Calculations on the etch step (*NH)(*O)2SiF + HF(g) + NH3(g) → (*O)2SiF2···*NH2 + NH3(g) (HF adding across the Si-N back bond, with NH3 as the proton's relay; NH in place of one of the site's O neighbours) on OH-terminated α-cristobalite SiO$_{2}$(101) (4.9 single silanols/nm²) (1.63 nm² surface cell) with transition-state theory on rev-vdW-DF2//r²SCAN+rVV10 (remark: r2SCAN+rVV10 missed its lab check on barriers; a higher saddle may lie on the way; the products lie above the transition state; the saddle covers only a later part of the step) yield a log10 of the rate constant of crossing the barrier in s⁻¹ (from the adsorbed state, 25 °C) of 2.3, a log10 of the rate constant of crossing the barrier in s⁻¹ (from the adsorbed state, 250 °C) of 6.7 and a log10 of the rate constant of crossing the barrier in s⁻¹ (from the adsorbed state, 600 °C) of 9.1.